DFT results

compound, space group, system, theory, density of states within about 0.2 eV of the Fermi level [states/eV per atom], mean Fermi velocity [10⁵ m/s], energy relative to the unstrained cell [meV/atom], "uniaxial stress, positive in tension [GPa]"
IrSi2, No. 225, -2.4% uniaxial strain along [001], r²SCAN, 0.314, 8.695, 0.479, -0.804